{"compound": "non-crystalline HfO₂ with 6.7 surface OH groups per square nanometer", "system": "reaction C2F3O2* + H2O → CF3COOH + OH* at a full inhibitor layer of CF3COOH (bound by CF3COOH + OH* → C2O2F3* + H2O; 4.2 per nm²), surface cell area 1.19 nm²", "method": "ωB97M-V//r2SCAN+rVV10", "remark": "r2SCAN+rVV10 missed its lab check on layers' densities and losses; a higher saddle may lie on the way; one patch of a glass that a learned potential made", "Ea from the adsorbed state [eV]": 1.69, "ΔETS (vs. separated reactants) [eV]": 0.41}
{"compound": "a-Si₃N₄ with 4.3 NH₂/nm² and 4.3 NH/nm²", "system": "reaction N-H* + Rh(acac)3 → N-Rh(acac)2* + Hacac (Rh(acac)3 = tris(acetylacetonato)rhodium), surface cell area 2.33 nm²", "method": "HSE06-D3(BJ)//r2SCAN+rVV10", "remark": "r2SCAN+rVV10 missed its lab check on barriers; a lower path may exist; its edge-sharing tetrahedra may be unusually reactive; one patch of a glass that a learned potential made; the slab has a lower form", "Ea from the adsorbed state [eV]": 1.70, "ΔETS (vs. separated reactants) [eV]": 0.47}
{"compound": "pristine cubic TaN(100), distorted", "system": "reaction Hf(NMe2)4 → C8H23HfN4* + H* (by C-H scission, with the H going to the surface's N; Hf(NMe2)4 = tetrakis(dimethylamido)hafnium), surface cell area 1.54 nm²", "method": "rev-vdW-DF2//r2SCAN+rVV10", "remark": "r2SCAN+rVV10 missed its lab check on barriers; a structure isn't fully relaxed; includes a rearrangement of the surface; its electronic state is in doubt; the ideal slab's distortion is peculiar to this cell", "Ea from the adsorbed state [eV]": 1.22}
{"compound": "clean Ge(100)-p(2×2) with buckled dimers", "system": "reaction PH2(tBu) → PH(tBu)* + H* (PH2(tBu) = (tert-butyl)phosphine), surface cell area 1.28 nm²", "method": "optB88-vdW//r2SCAN+rVV10", "remark": "r2SCAN+rVV10 missed its lab check on barriers; a lower path may exist", "Ea from the adsorbed state [eV]": 0.95, "ΔETS (vs. separated reactants) [eV]": -0.40}
{"compound": "SiO₂(101) in the α-cristobalite phase functionalized with Si-H groups at 4.9 nm⁻²", "system": "reaction Si-H* + Hf(MeCp)2Me(OMe) → Si-Hf(MeCp)2(OMe)* + CH4 (Hf(MeCp)2Me(OMe) = methoxo(methyl)bis(methylcyclopentadienyl)hafnium), surface cell area 1.63 nm²", "method": "HSE06-D3(BJ)//r2SCAN+rVV10", "remark": "r2SCAN+rVV10 missed its lab check on barriers", "Ea from the adsorbed state [eV]": 1.79, "ΔETS (vs. separated reactants) [eV]": 1.00}
{"compound": "TiN(100) (clean surface)", "system": "reaction [C4H3S]* + Mo(CO)6 → [C4H3S]Mo(CO)5* + CO at a full inhibitor layer of thiophene (bound by thiophene → C4H3S* + ½ H2; 3.9 per nm²), surface cell area 1.78 nm²", "method": "rev-vdW-DF2//r2SCAN+rVV10", "remark": "not checked against measurements; its electronic state is in doubt", "Ea from the adsorbed state [eV]": 1.24}
{"compound": "bare Ru(0001)", "system": "reaction C2H5S2* → C2H4 + HS* + S* at a full inhibitor layer of 1,2-ethanedithiol (bound by ethanedithiol → C2H5S2* + ½ H2; 3.2 per nm²), 1.57 nm² cell", "method": "rev-vdW-DF2//r2SCAN+rVV10", "remark": "r2SCAN+rVV10 missed its lab check on layers' densities and losses", "activation energy barrier [eV]": 0.16}
{"compound": "H-passivated Si(110) with a single H bonded to every outermost Si atom", "system": "reaction Si-H* + HfCp(NMe2)3 → Si-Hf(C5H5)(NMe2)2* + HNMe2 (HfCp(NMe2)3 = (cyclopentadienyl)tris(dimethylamido)hafnium), surface cell area 1.25 nm²", "method": "optB88-vdW//r2SCAN+rVV10", "remark": "r2SCAN+rVV10 missed its lab check on barriers; a higher saddle may lie on the way", "Ea from the adsorbed state [eV]": 0.71, "ΔETS (vs. separated reactants) [eV]": -0.11}